[PET-OMat-S (machine-learned potential)] Y2Sc2InN5 (R3m): elastic stiffness constant C44 = 93.74 GPa, Hill-averaged Poisson ratio = 0.238, longitudinal wave velocity of the polycrystalline aggregate = 7.316 km/s, speed of sound (shear waves, polycrystal) = 4.288 km/s, θD^el = 600.8 K
[PET-OMAD-S+D3(BJ) (machine-learned potential)] MgGa4As4Se (R3m): elastic stiffness constant C44 = 20.41 GPa, Hill-averaged Poisson ratio = 0.306, longitudinal wave velocity of the polycrystalline aggregate = 4.547 km/s, speed of sound (shear waves, polycrystal) = 2.404 km/s, θD^el = 282.8 K
[Stillinger-Weber (force field)] Hg3S2Te (P3m1): elastic stiffness constant C44 = 17.67 GPa, Hill-averaged Poisson ratio = 0.357, longitudinal wave velocity of the polycrystalline aggregate = 3.154 km/s, speed of sound (shear waves, polycrystal) = 1.485 km/s, θD^el = 164.7 K
[PET-OMAD-S (machine-learned potential)] alpha-TiAu: elastic stiffness constant C44 = 101.5 GPa, Hill-averaged Poisson ratio = 0.300, longitudinal wave velocity of the polycrystalline aggregate = 4.412 km/s, speed of sound (shear waves, polycrystal) = 2.357 km/s, θD^el = 308.5 K
[MACE-MPA-0 (machine-learned potential)] Pb3Hf2ZrO9 (P3m1): elastic stiffness constant C44 = 50.02 GPa, Hill-averaged Poisson ratio = 0.299, longitudinal wave velocity of the polycrystalline aggregate = 4.828 km/s, speed of sound (shear waves, polycrystal) = 2.586 km/s, θD^el = 349.5 K
[PET-MAD-S 1.6 (machine-learned potential)] ordered Ge0.2Si0.8C (P3m1): elastic stiffness constant C44 = 147.0 GPa, Hill-averaged Poisson ratio = 0.172, Vickers hardness (empirical model) = 25.73 GPa, longitudinal wave velocity of the polycrystalline aggregate = 10.62 km/s, speed of sound (shear waves, polycrystal) = 6.684 km/s, θD^el = 995.0 K
[PET-OMAD-S (machine-learned potential)] Zr4GaSiC2 (P-6m2): elastic stiffness constant C44 = 98.86 GPa, Hill-averaged Poisson ratio = 0.238, longitudinal wave velocity of the polycrystalline aggregate = 6.279 km/s, speed of sound (shear waves, polycrystal) = 3.683 km/s, θD^el = 480.8 K
[PET-MAD-S 1.6 (machine-learned potential)] BeLiAgGeS4 (I-4): elastic stiffness constant C44 = 27.25 GPa, Hill-averaged Poisson ratio = 0.303, longitudinal wave velocity of the polycrystalline aggregate = 5.180 km/s, speed of sound (shear waves, polycrystal) = 2.753 km/s, θD^el = 343.0 K
[SevenNet-l3i5 (machine-learned potential)] YLaNi4Ga2 (P-6m2): elastic stiffness constant C44 = 25.58 GPa, Hill-averaged Poisson ratio = 0.354, longitudinal wave velocity of the polycrystalline aggregate = 4.426 km/s, speed of sound (shear waves, polycrystal) = 2.106 km/s, θD^el = 271.8 K
[Stillinger-Weber (force field)] ordered HgS0.4Se0.2Te0.4 (R3m): elastic stiffness constant C44 = 16.15 GPa, Hill-averaged Poisson ratio = 0.354, longitudinal wave velocity of the polycrystalline aggregate = 2.996 km/s, speed of sound (shear waves, polycrystal) = 1.424 km/s, θD^el = 155.6 K
[DFT-PBEsol] Ba2Ca3Ge (R-3m): elastic stiffness constant C44 = 11.22 GPa, Hill-averaged Poisson ratio = 0.340, longitudinal wave velocity of the polycrystalline aggregate = 2.836 km/s, speed of sound (shear waves, polycrystal) = 1.397 km/s, θD^el = 139.0 K
[PET-OMat-S (machine-learned potential)] BaNi2Cd (R-3m): elastic stiffness constant C44 = 11.52 GPa, Hill-averaged Poisson ratio = 0.344, longitudinal wave velocity of the polycrystalline aggregate = 3.461 km/s, speed of sound (shear waves, polycrystal) = 1.688 km/s, θD^el = 196.9 K
[PET-OMAD-S (machine-learned potential)] Ge2Sn2S3Se (R3m): elastic stiffness constant C44 = 35.81 GPa, Hill-averaged Poisson ratio = 0.284, longitudinal wave velocity of the polycrystalline aggregate = 3.742 km/s, speed of sound (shear waves, polycrystal) = 2.054 km/s, θD^el = 242.9 K
[PET-OMAD-S (machine-learned potential)] TlInBr3 (R3): elastic stiffness constant C44 = 9.09 GPa, highest zone-center phonon frequency of the computed cell = 157.3 cm-1, Hill-averaged Poisson ratio = 0.366, longitudinal wave velocity of the polycrystalline aggregate = 2.177 km/s, speed of sound (shear waves, polycrystal) = 1.000 km/s, θD^el = 102.2 K
[MACE-MPA-0 (machine-learned potential)] BaPt3Cu2 (P6/mmm): elastic stiffness constant C44 = 47.99 GPa, Hill-averaged Poisson ratio = 0.310, longitudinal wave velocity of the polycrystalline aggregate = 3.794 km/s, speed of sound (shear waves, polycrystal) = 1.991 km/s, θD^el = 250.4 K
[DFT-PBEsol] W4Ag (I4/m): elastic stiffness constant C44 = 117.7 GPa, Drude plasma energy ħω_p averaged over directions = 4.703 eV, ab-plane unscreened plasma frequency = 4.370 eV, c-axis unscreened plasma energy = 5.306 eV, direction-averaged resistivity scaling figure of merit (ρ0λ) = 10.06 10⁻¹⁶ Ω m², resistivity–mean free path product in the basal plane = 11.70 10⁻¹⁶ Ω m²